Calculated properties

compound & system & method & remark & result \\
\hline
InGaZnO4 (amorphous, low density, 5.24 g/cm³) & O atom (bonded to 2 In, 1 Ga and 1 Zn; 2.59 Å from the defect) at an O vacancy holding two H (charge 0; as two H on metals; the missing O was bonded to 2 In and 2 Zn; nearest metals In at 1.9 Å, In at 2.2 Å, Zn at 2.3 Å, Zn at 2.3 Å and Ga at 3.4 Å) & HSE06 on r²SCAN geometries & such values missed their lab check; a learned potential made the glass & ¹⁷O NMR quadrupolar coupling parameter C_Q 2.23 MHz \\
BuSH adsorbed on α-cristobalite SiO2(101) with 2.4 OSiMe3 and 2.4 OH per nm² & intact molecule, surface coverage 0.61 nm^-2 & r²SCAN+rVV10 & distant slab atoms move, so it may depend on the cell's size; one of several forms of this termination & adsorbate net charge from Bader analysis 0.04 e; ΔE_vac on adsorption -0.20 eV \\